DFT results

| Formula | Symmetry | System | Method | Remark | Formation energy from the elements [eV per atom] | experimental value |
|---|---|---|---|---|---|---|
| dinickel phosphide | I4/mcm, #140 | - | BEEF-vdW | - | -0.26 | Ni2P (P-62m): formation enthalpy = -44 kcal/mol (298 K) |
| HfTi$_3$C$_2$Se$_2$ | P3m1, #156 | - | PBEsol | - | -1.18 | - |
| TaMo$_{15}$ | Pm$\bar{3}$m, #221 | - | PET-OMAD-S (machine-learned potential) | - | -0.03 | - |
| Ru$_6$In$_5$P | Immm, #71 | - | HSE06 | doubtful: it includes the strain energy of another functional's geometry | -0.13 | - |
| Ge$_2$Sn$_7$C | Imm2, #44 | - | vdW-DF2 | doubtful: it includes the strain energy of another functional's geometry | 0.45 | - |
| NbNi$_7$ | Fm$\bar{3}$m, #225 | - | PBEsol | - | -0.09 | - |
| PtGe7SeTe7 | Cm | - | PBEsol | - | -0.10 | - |
| CdSbSe$_2$Cl | C2/m, #12 | - | MACE-MPA-0 (machine-learned potential) | - | -0.60 | - |
| Cu$_2$AgInTiSe$_4$ | P$\bar{4}$2m, #111 | - | r2SCAN | - | -0.56 | - |
| Zr$_3$Ti$_3$Ga$_2$ | P$\bar{6}$m2, #187 | - | PBEsol | - | -0.30 | - |
| AgBGeS$_4$ | I$\bar{4}$, #82 | - | HSE06 | - | -0.36 | - |
| zirconium molybdate | P$\bar{3}$m1, #164 | - | r2SCAN | doubtful: it includes the strain energy of another functional's geometry | -2.58 | - |
| Mg$_2$PSb$_3$ | Cmc2$_1$, #36 | - | PBEsol | - | 0.02 | - |
| NaPtTl$_2$F$_6$ | I4/mmm, #139 | - | r2SCAN | - | -1.95 | - |
| Cu$_2$ZnGeTe$_3$Se | Amm2, #38 | Cm order with 42% unlike pairs | r2SCAN | - | -0.27 | - |
| RePt$_3$O$_6$ | Cmmm, #65 | - | HSE06 | - | -0.41 | - |
| MnPSe$_4$ | C2/m, #12 | - | BEEF-vdW | doubtful: it includes the strain energy of another functional's geometry | -0.22 | - |
| AuCu$_2$GaS$_4$ | P1, #1 | - | GAM | doubtful: it includes the strain energy of another functional's geometry | -0.13 | - |
| BiFe$_2$F$_9$ | P321, #150 | - | PBEsol | not the ground state | -2.18 | - |
| YPt$_2$Si | P6$_3$/mmc, #194 | - | PBEsol | - | -1.09 | - |
| In$_5$GaAs$_3$Sb$_3$ | Pmm2, #25 | - | r2SCAN | - | -0.29 | - |
| GdNiPd$_3$In | R3m, #160 | - | PET-OMat-S (machine-learned potential) | - | -0.60 | - |
| CaSnS$_2$ | Imma, #74 | - | r2SCAN | - | -1.40 | - |
| Sc$_3$RuGa$_2$Zn$_3$ | P$\bar{6}$2m, #189 | - | PET-OMat-S (machine-learned potential) | - | -0.44 | - |